Calculated properties

Na5Mg3Mn2Se10 (space group No. 12) was studied in DFT (PBEsol), where its formation energy equals -0.89 eV/atom.
ScNbF6 (space group Fm-3m) was studied in r2SCAN meta-GGA, where its formation energy equals -3.60 eV/atom.
Within r2SCAN meta-GGA, LuCu5S4 (space group No. 26) is found to have a formation energy of -0.71 eV/atom.
Ni2MoGa (space group No. 139) was studied in DFT (PBE), where its formation energy equals -0.07 eV/atom.
Within r2SCAN meta-GGA, ScRhPt2 (space group No. 123) is found to have a formation energy of -0.98 eV/atom.
K2NaCrF6 (space group No. 123) was studied in r2SCAN+U, where its formation energy equals -3.07 eV/atom.
In experiments on UO2 (CaF2 type, Fm-3m), the formation enthalpy is -1084 kJ/mol, or -3.745 eV/atom (298 K). UO2 (space group Pnma) was studied in r2SCAN+U, where its formation energy equals -3.57 eV/atom.
MgAl2SbSe4 (space group No. 164) was studied in r2SCAN+rVV10, where its formation energy equals -0.97 eV/atom.
Within DFT (PBEsol), La3Y3FePb2 (space group No. 189) is found to have a formation energy of -0.32 eV/atom.
Within r2SCAN+rVV10, Na3LaS3 (space group No. 221) is found to have a formation energy of -1.69 eV/atom.
LaYAu2Si2 (space group No. 187) was studied in r2SCAN meta-GGA, where its formation energy equals -0.93 eV/atom.
RbSnF3 (space group P63mc) was studied in DFT (PBEsol), where its formation energy equals -2.43 eV/atom.
Within r2SCAN meta-GGA, CuIrO4 (space group No. 65) is found to have a formation energy of -0.74 eV/atom.
Within r2SCAN meta-GGA, Ba2Sn (space group No. 225) is found to have a formation energy of -0.72 eV/atom.
Ag3O (space group No. 162) was studied in DFT (PBE), where its formation energy equals -0.04 eV/atom.
Within r2SCAN meta-GGA, RhAl3 (space group No. 194) is found to have a formation energy of -0.69 eV/atom.
Within r2SCAN meta-GGA, LiTi5Ga3 (space group No. 193) is found to have a formation energy of -0.41 eV/atom.
Re2FeB2 (space group No. 71) was studied in r2SCAN meta-GGA, where its formation energy equals -0.19 eV/atom.
Sr11Cu2S7 (space group R3m) (no spin) was studied in r2SCAN meta-GGA, where its formation energy equals -1.72 eV/atom.
Within r2SCAN meta-GGA, Ba7MnHgGe (space group No. 129) is found to have a formation energy of -0.28 eV/atom.
Within r2SCAN meta-GGA, HfH3 (space group Pm-3n) is found to have a formation energy of -0.31 eV/atom.
Within r2SCAN meta-GGA, LiBeAs (space group No. 160) is found to have a formation energy of -0.53 eV/atom.
AgCoF3 (space group No. 74) was studied in r2SCAN+U, where its formation energy equals -1.89 eV/atom.
Within r2SCAN meta-GGA, KIr4Ge2 (space group No. 65) is found to have a formation energy of -0.12 eV/atom.